DFT results

Task: estimate the r2SCAN meta-GGA result for Y3Ir8In [R3m].
Answer: calculated electronic band gap E$_g$ with SOC included 0.00 eV

Task: estimate the r2SCAN meta-GGA result for Ti$_8$Mo$_2$Os [C2/m].
Answer: calculated electronic band gap E$_g$ with SOC included 0.00 eV

Task: estimate the r2SCAN meta-GGA result for Sr$_2$Ni$_3$Sb$_4$ [P$\bar{4}$m2].
Answer: calculated electronic band gap E$_g$ with SOC included 0.00 eV

Task: estimate the HSE06 hybrid DFT result for ordered Ba$_2$SeI$_{0.5}$Br$_{0.5}$ [P2/m].
Answer: calculated electronic band gap E$_g$ with SOC included 0.00 eV

Q: What does HSE06 hybrid DFT give for Cs2TeBr [Cmcm]?
A: The calculated electronic band gap E$_g$ with SOC included is 0.00 eV.

Q: What does r2SCAN meta-GGA give for Zr3Au2In [P4/mmm]?
A: The calculated electronic band gap E$_g$ with SOC included is 0.00 eV.

Task: estimate the HSE06 hybrid DFT result for Y$_6$GeTe$_3$Se$_2$ [C2/m].
Answer: calculated electronic band gap E$_g$ with SOC included 0.00 eV

Task: estimate the HSE06 hybrid DFT result for Y$_4$AuC$_2$Sb [P$\bar{6}$m2].
Answer: calculated electronic band gap E$_g$ with SOC included 0.00 eV

Q: What does r2SCAN meta-GGA give for LaPtAu$_4$ [R3m]?
A: The calculated electronic band gap E$_g$ with SOC included is 0.00 eV.

Q: What does r2SCAN meta-GGA give for ordered Hf$_{0.5}$Zr$_{0.5}$Pd$_2$Zn [P4/mmm]?
A: The calculated electronic band gap E$_g$ with SOC included is 0.00 eV.

Q: What does HSE06 hybrid DFT give for ScTi$_2$TaC$_4$ [I4/mmm]?
A: The calculated electronic band gap E$_g$ with SOC included is 0.00 eV.

Task: estimate the r2SCAN meta-GGA result for Ti$_6$Pd$_5$Au [Cmmm].
Answer: calculated electronic band gap E$_g$ with SOC included 0.00 eV

Task: estimate the HSE06 hybrid DFT result for SrAgSnTe$_3$ [P2$_1$/m].
Answer: calculated electronic band gap E$_g$ with SOC included 0.00 eV

Q: What does r2SCAN+rVV10 give for La$_6$PtAs$_2$ [P$\bar{6}$2m]?
A: The calculated electronic band gap E$_g$ with SOC included is 0.00 eV.

Task: estimate the r2SCAN meta-GGA result for Sr3Pt2Zn9 [Immm].
Answer: calculated electronic band gap E$_g$ with SOC included 0.00 eV

Q: What does r2SCAN meta-GGA give for Y2PtAg3 [Pmm2]?
A: The calculated electronic band gap E$_g$ with SOC included is 0.00 eV.